Within LAK on r2SCAN geometries, an H atom (of a hydroxyl; nearest O at 0.986 and 1.85 Å; its O has Zn at 2.12 Å (which has 4 O), In at 2.17 Å (5 O), In at 2.21 Å (6 O)) at interstitial H (charge +1; as a hydroxyl; nearest metals In at 2.5 Å, Zn at 2.6 Å, In at 2.6 Å, Zn at 2.7 Å and Ga at 2.9 Å) in a-InGaZnO4 (low density, 5.53 g/cc) (remark: such values missed their lab check, which had only other elements; a learned potential made the glass; includes a lasting rearrangement of the glass) is found to have a nuclear quadrupole coupling constant C_Q of ²H of 0.228 MHz and an EFG asymmetry parameter η of 0.04. the product complex of the gas-phase protolysis Pt(CH2CHCH2)2 + HCl → Pt(CH2CHCH2)Cl + CH3CHCH2 (singlet) was studied in ωB97M-V//ωB97X-D3(BJ) (remark: not checked against measurements), where its enthalpy relative to the separated reactants at 298 K equals -114.7 kJ/mol. An In atom (bonded to 6 O at 2.12 to 2.44 Å) in amorphous mixed oxide of indium, gallium and zinc in the atomic proportions 5:1:3 (no defects, quench #3) was studied in r2SCAN with semicore states (remark: such values missed their lab check, which had only other elements; a learned potential made the glass), where its ¹¹⁵In C_Q equals 228 MHz. A Si atom (bonded to 1 O at 1.65 Å and 3 Si at 2.32 to 2.41 Å; 4.0 Å from the defect's centre; 2.7 Å into the Si from the interface) at a regular Si-Si bond with added H (charge -1; 1.6 Å into the Si from the interface) in a stack of SiO2/Si(001) stack (structure 2) was studied in hybrid DFT (HSE06) (remark: one small model of the interface), where its net charge on Si from ground-state IAO population analysis equals 0.60 e.